Calculations on interstitial Ti in amorphous Ga2O3 (in charge state +4, mean value across supercells) with DD-PBE0 on r2SCAN geometries (remark: not checked against measurements; a learned potential made the glass; a lower path may be missing) yield a barrier for 10 Å migration out of its deepest site of 5.25 eV. Calculations on the O–Se complex (O_i–Se_Si) in Si (elemental silicon) (charge +1, spin 1/2, about Cs symmetry, nucleus: O with 2 Si at 1.60 to 1.64 Å, part of the defect, 3.86 Å from the atom with the most spin) with PBEsol on HSE06 geometries (remark: probably depends on the cell's size) yield a ¹⁷O Fermi contact term of -0.44 MHz, an electron–nuclear dipolar coupling constant T for ¹⁷O (A∥ = A_iso + 2T) of -1.04 MHz, a ¹⁷O quadrupole coupling constant of -4.83 MHz and a local spin population from Voronoi analysis of 0.007 electrons. Calculations on the ligand transfer F* + In(CH3)3 → CH3* + InF(CH3)2, which hands CH3 to a top Si atom (originally bonded to 3 N and 1 F) on β-Si3N4(0001) with 6.0 F and 6.0 NH per nm² (1.50 nm² cell) with transition-state theory on ωB97M-V//r2SCAN+rVV10 with a CCSD(T) cluster correction (remark: r2SCAN+rVV10 missed its lab check on barriers; a higher saddle may lie on the way) yield a log10 of the pseudo-first-order rate constant in s⁻¹ per free site, from the gas at 1 Torr and 150 °C of -17.7, a log10 of the pseudo-first-order rate constant in s⁻¹ per free site, from the gas at 1 Torr and 250 °C of -14.6, a log10 of the pseudo-first-order rate constant in s⁻¹ per free site, from the gas at 1 Torr and 350 °C of -12.4, a common logarithm of the elementary-step rate constant in s⁻¹ at 150 °C, referenced to the adsorbed state of -11.5, a common logarithm of the elementary-step rate constant in s⁻¹ at 250 °C, referenced to the adsorbed state of -7.2 and a common logarithm of the elementary-step rate constant in s⁻¹ at 350 °C, referenced to the adsorbed state of -4.3. Calculations on a C vacancy near the SiO2 interface on both polar faces of 4H-SiC (model 3) (site bound to 4 Si in 4H-SiC, 6.4 Å from interface 1, where its (0001) silicon face meets SiO2) with HSE06 (remark: one site in one model; this method missed its lab check) yield an optical charge-transition level from charge +1 to 0, relative to the 4H-SiC VBM of 2.26 eV, an energy gained by relaxing the defect in charge state 0 from the geometry of charge state +1 of 0.65 eV, an optical charge-transition level from charge 0 to +1, relative to the 4H-SiC VBM of 0.89 eV, an energy gained by relaxing the defect in charge state +1 from the geometry of charge state 0 of 0.71 eV and a ΔQ between the relaxed geometries of charge states +1 and 0 of 2.2 amu^½ Å.